[Ca(OH)(H₂O)₆]+ in water (capped trigonal prismatic, singlet) was studied in B3LYP-D4/C-PCM with no outer waters, where its bond length from Ca to hydroxide equals 2.269 Å, its shortest bond length from Ca to water equals 2.410 Å and its longest bond length from Ca to water equals 2.686 Å.